Simulation summary

Q: What does DFT (r2SCAN) give for LaAuSi in Immm?
A: The volume-normalized absorption cross section of a small nanosphere in water (400–700 nm) is 18 μm²/μm³ and the volume-normalized absorption cross section of a small nanosphere in water (700–1350 nm) is 6.4 μm²/μm³.

Task: estimate the DFT (r2SCAN) result for HfZrBiAs in P63mc.
Answer: volume-normalized absorption cross section of a small nanosphere in water (400–700 nm) 11 μm²/μm³ and volume-normalized absorption cross section of a small nanosphere in water (700–1350 nm) 6.1 μm²/μm³

Task: estimate the DFT (r2SCAN) result for Ti5C4O in Immm.
Answer: volume-normalized absorption cross section of a small nanosphere in water (400–700 nm) 11 μm²/μm³ and volume-normalized absorption cross section of a small nanosphere in water (700–1350 nm) 10 μm²/μm³

Q: What does DFT (r2SCAN) give for La2HgC2 in C2/c?
A: The volume-normalized absorption cross section of a small nanosphere in water (400–700 nm) is 35 μm²/μm³ and the volume-normalized absorption cross section of a small nanosphere in water (700–1350 nm) is 6.6 μm²/μm³.

Q: What does DFT (r2SCAN) give for SrRh2Zn9 in I41/amd?
A: The volume-normalized absorption cross section of a small nanosphere in water (400–700 nm) is 18 μm²/μm³ and the volume-normalized absorption cross section of a small nanosphere in water (700–1350 nm) is 4.2 μm²/μm³.

Task: estimate the DFT (r2SCAN) result for YCu6Ga4 in P-6m2.
Answer: volume-normalized absorption cross section of a small nanosphere in water (400–700 nm) 19 μm²/μm³ and volume-normalized absorption cross section of a small nanosphere in water (700–1350 nm) 4.1 μm²/μm³

Q: What does DFT (r2SCAN) give for CaNi4As2 in R-3m?
A: The volume-normalized absorption cross section of a small nanosphere in water (400–700 nm) is 25 μm²/μm³ and the volume-normalized absorption cross section of a small nanosphere in water (700–1350 nm) is 5.8 μm²/μm³.

Task: estimate the DFT (r2SCAN) result for Sr2PdAuN in P4/mmm.
Answer: volume-normalized absorption cross section of a small nanosphere in water (400–700 nm) 21 μm²/μm³ and volume-normalized absorption cross section of a small nanosphere in water (700–1350 nm) 8.5 μm²/μm³

Task: estimate the DFT (r2SCAN) result for YNi3Si in P4mm.
Answer: volume-normalized absorption cross section of a small nanosphere in water (400–700 nm) 19 μm²/μm³ and volume-normalized absorption cross section of a small nanosphere in water (700–1350 nm) 4.6 μm²/μm³

Q: What does DFT (r2SCAN) give for Mg2Pt4In3 in Cmce?
A: The volume-normalized absorption cross section of a small nanosphere in water (400–700 nm) is 23 μm²/μm³ and the volume-normalized absorption cross section of a small nanosphere in water (700–1350 nm) is 4.0 μm²/μm³.

Task: estimate the DFT (r2SCAN) result for SrPtAl in Pbcm.
Answer: volume-normalized absorption cross section of a small nanosphere in water (400–700 nm) 16 μm²/μm³ and volume-normalized absorption cross section of a small nanosphere in water (700–1350 nm) 6.4 μm²/μm³

Q: What does DFT (r2SCAN) give for ordered Ta0.5Nb0.5Mn in P4/mmm?
A: The volume-normalized absorption cross section of a small nanosphere in water (400–700 nm) is 6.8 μm²/μm³ and the volume-normalized absorption cross section of a small nanosphere in water (700–1350 nm) is 2.0 μm²/μm³.

Q: What does DFT (r2SCAN) give for ordered Hf1.5Ti0.5Zn in P4mm?
A: The volume-normalized absorption cross section of a small nanosphere in water (400–700 nm) is 12 μm²/μm³ and the volume-normalized absorption cross section of a small nanosphere in water (700–1350 nm) is 5.1 μm²/μm³.

Task: estimate the DFT (r2SCAN) result for Ca2Mg3Au2 in C2/m.
Answer: volume-normalized absorption cross section of a small nanosphere in water (400–700 nm) 25 μm²/μm³ and volume-normalized absorption cross section of a small nanosphere in water (700–1350 nm) 3.8 μm²/μm³

Q: What does DFT (r2SCAN) give for Y2Ni2Si in C2/c?
A: The volume-normalized absorption cross section of a small nanosphere in water (400–700 nm) is 19 μm²/μm³ and the volume-normalized absorption cross section of a small nanosphere in water (700–1350 nm) is 5.3 μm²/μm³.

Task: estimate the DFT (r2SCAN) result for Pt3Ge in Cmcm.
Answer: volume-normalized absorption cross section of a small nanosphere in water (400–700 nm) 15 μm²/μm³ and volume-normalized absorption cross section of a small nanosphere in water (700–1350 nm) 4.2 μm²/μm³

Task: estimate the DFT (r2SCAN) result for La2Rh4AlGe3 in P-4m2.
Answer: volume-normalized absorption cross section of a small nanosphere in water (400–700 nm) 18 μm²/μm³ and volume-normalized absorption cross section of a small nanosphere in water (700–1350 nm) 6.4 μm²/μm³

Task: estimate the DFT (r2SCAN) result for Nb2BP in P63/mmc.
Answer: volume-normalized absorption cross section of a small nanosphere in water (400–700 nm) 11 μm²/μm³ and volume-normalized absorption cross section of a small nanosphere in water (700–1350 nm) 4.7 μm²/μm³

Q: What does DFT (r2SCAN) give for Zr3CuC in Cmcm?
A: The volume-normalized absorption cross section of a small nanosphere in water (400–700 nm) is 19 μm²/μm³ and the volume-normalized absorption cross section of a small nanosphere in water (700–1350 nm) is 5.0 μm²/μm³.

Task: estimate the DFT (r2SCAN) result for Y3MgCu8 in R3m.
Answer: volume-normalized absorption cross section of a small nanosphere in water (400–700 nm) 21 μm²/μm³ and volume-normalized absorption cross section of a small nanosphere in water (700–1350 nm) 4.9 μm²/μm³

Q: What does DFT (r2SCAN) give for Sc6SiS4 in Cmcm?
A: The volume-normalized absorption cross section of a small nanosphere in water (400–700 nm) is 31 μm²/μm³ and the volume-normalized absorption cross section of a small nanosphere in water (700–1350 nm) is 7.7 μm²/μm³.

Q: What does DFT (r2SCAN) give for Sc6Ge2SbSe3 in C2/m?
A: The volume-normalized absorption cross section of a small nanosphere in water (400–700 nm) is 16 μm²/μm³ and the volume-normalized absorption cross section of a small nanosphere in water (700–1350 nm) is 5.1 μm²/μm³.

Task: estimate the DFT (r2SCAN) result for Sc4Ni2RhGa in R-3m.
Answer: volume-normalized absorption cross section of a small nanosphere in water (400–700 nm) 18 μm²/μm³ and volume-normalized absorption cross section of a small nanosphere in water (700–1350 nm) 9.1 μm²/μm³

Task: estimate the r2SCAN+rVV10 result for Y3Se4 in I4/mmm.
Answer: volume-normalized absorption cross section of a small nanosphere in water (400–700 nm) 6.0 μm²/μm³ and volume-normalized absorption cross section of a small nanosphere in water (700–1350 nm) 19 μm²/μm³